First-principles data

Ca2LaBiO6 (C2/m) by GGA-PBEsol => polycrystalline transverse sound velocity 2.878 km s⁻¹, θ$_D$ from elastic constants 389.4 K
Ga5P3Sb2 (I-4m2) by GGA-PBEsol => polycrystalline transverse sound velocity 2.897 km s⁻¹, θ$_D$ from elastic constants 335.7 K